Simulation summary

Mg₂Rh₅B₂Ge (P4/mbm, No. 127), Al_Ge center, 1/4 substitution by PET-OMAD-S (machine-learned potential) → substitution energy E_sub -0.68 eV
NiAs-type AlP (P6₃/mmc, No. 194), Re_Al center, 1/24 substitution by rev-vdW-DF2 → electronic density of states near the Fermi level (within about 0.4 eV) 0.236 states/eV per atom
WO₃ (P4̄2₁m, No. 113) by HSE → calculated largest spacing between adjacent energy levels near the Fermi level 2.510 eV, calculated E_gap (HOMO-LUMO) 2.510 eV [experimental value: WO3 (monoclinic, P21/c): band gap = 2.8 eV]
Au7Ag5 (C2/m), (010) surface, 4.3 Å film by HSE → electronic density of states near the Fermi level (within about 0.2 eV) 0.236 states/eV per atom
TaRu₂Ge, (100) film, thickness ≈ 8 Å, indices referred to the ordered cell, Os substituted for the outermost Ru by HSE → vacuum work function 4.74 eV
Cr₂GaC(112̄0) surface (R3̄m, No. 166), 5.7 Å slab by GGA-PBEsol → vacuum work function 4.20 eV
V4W3Cr (P4/mmm), (110) surface, 10.7 Å film by r²SCAN → surface formation energy 3.08 J/m²
Pd₅Au₂Cu (I4/mmm, No. 139), Pt_Pd center (next to 4 Au and 8 Pd), 1/20 substitution by GGA-PBEsol → electronic density of states near the Fermi level (within about 0.4 eV) 1.083 states/eV per atom
CaZrP2 (R3m), (11-20) surface, 3.8 Å film by HSE (remark: doubtful: it includes the strain energy of another functional's geometry) → surface formation energy 0.89 J/m²
Mo₆CoPt (P4/mmm, No. 123) by optB88-vdW → electronic density of states near the Fermi level (within about 0.4 eV) 1.039 states/eV per atom
ZrPdAg(110) surface (I4mm, No. 107), 12.3 Å slab by DFT-LDA (remark: doubtful: it includes the strain energy of another functional's geometry) → surface formation energy 1.65 J/m²
La₃Pd₅Si (C2/m, No. 12) by optB88-vdW → electronic density of states near the Fermi level (within about 0.4 eV) 0.526 states/eV per atom
LaN₂ (I4/mmm, No. 139), neutral Laᵢ center, La-rich limit, 24-atom supercell by GGA-PBEsol → formation enthalpy 4.95 eV
WMoPt4 (P4/mmm) by PET-OMAD-S (machine-learned potential) → lowest q = 0 optical phonon frequency ν_opt (minus sign if imaginary) 49.02 1/cm
GaAl₂P₂Sb(010) surface (Cm, No. 8), 8.0 Å slab by HSE12s+SOC → calculated bandgap 1.72 eV
NbVC (C2/m), neutral C vacancy (next to 4 Nb and 2 V), 36-atom cell by optPBE-vdW → electronic density of states near the Fermi level (within about 0.4 eV) 0.701 states/eV per atom